According to r2SCAN on r2SCAN+rVV10 geometries, an N atom (in C2H6N; bonded to 2 C, and to Al of the surface) of reacted SiH(NMe2)3 (split into C4H13N2Si (on Al and N) and C2H6N (on Al)) on clean AlN(10-10) surface (coverage 1.08 per nm²) (remark: other products may be lower) has a Bader charge of N (ground state) of -1.45 e, a Bader charge of N (with the core hole, counting its charge) of -1.30 e and an adsorbate's gain of Bader electrons with the core hole (which overstates the charge transfer) of 0.17.
At the r2SCAN on r2SCAN+rVV10 geometries level, an N atom (bonded to 2 C and Hf; one of 3 alike) of intact adsorbed Hf(NMe2)4 on amorphous Si3N4 bearing 4.3 NH2 groups and 4.3 NH groups per square nanometer (coverage 0.86 per nm²) (remark: one small patch, and a learned potential made the glass; the surface is metastable, as it has a lower form; a bond of the surface opens) shows a Bader charge of N (ground state) of -1.30 e, a Bader charge of N (with the core hole, counting its charge) of -1.20 e, an adsorbate's gain of Bader electrons with the core hole (which overstates the charge transfer) of 0.11 and a range of the initial-state N 1s shifts over the like atoms (highest less lowest) of 0.15 eV.
At the DFT (r2SCAN) level, N-site F in GaN (charge +2, atom: N with 4 Ga at 1.89 to 1.97 Å, 3.2 Å from the defect) shows a Bader charge of N (ground state) of -1.60 e and a change in the Bader charge of N (from the perfect crystal) of 0.01 e.
At the r2SCAN on r2SCAN+rVV10 geometries level, an N atom (in C6H16NSi; bonded to 2 C and Si; accepting an H bond from O) of reacted SiH3(NiPr2) (split into C6H16NSi (on O) and H (on Si)) on amorphous SiO2 surface at a coverage of 4.1 OH per nm² (coverage 0.69 per nm²) (remark: one small patch, and a learned potential made the glass; the surface is metastable, as it has a lower form; other products may be lower) shows a Bader charge of N (ground state) of -1.51 e, a Bader charge of N (with the core hole, counting its charge) of -1.33 e and an adsorbate's gain of Bader electrons with the core hole (which overstates the charge transfer) of 0.13.
According to r2SCAN on r2SCAN+rVV10 geometries, an N atom (bonded to C and N, and to Ru of the surface) of intact adsorbed 1,2,4-triazole on pristine ruthenium (0001) substrate (coverage 0.99 per nm²) has a Bader charge of N (ground state) of -0.76 e, a Bader charge of N (with the core hole, counting its charge) of -0.81 e and an adsorbate's gain of Bader electrons with the core hole (which overstates the charge transfer) of 0.82.
At the r2SCAN on r2SCAN+rVV10 geometries level, an N atom (bonded to 2 C and Si, and to Mo of the surface) of intact adsorbed SiH3(NiPr2) on pristine molybdenum (110) substrate (coverage 0.89 per nm²) (remark: at best metastable, as a reacted form is lower) shows a Bader charge of N (ground state) of -1.39 e, a Bader charge of N (with the core hole, counting its charge) of -1.27 e and an adsorbate's gain of Bader electrons with the core hole (which overstates the charge transfer) of 0.63.